Simulation summary

[r²SCAN] Al2TeSe4 (I4/m), under uniaxial strain of -3% in the [110] direction (remark: without LO-TO splitting): ω_max(Γ) = 416 cm-1